Simulation summary

## quartz (silica) (P3_221), complex formed by a Zr substitutional on Si and a S substitutional on O, q = +3, point group C1
r²SCAN results
S-O bond distance at the defect site: 1.600 angstrom
total spin magnetic moment: 1 Bohr magnetons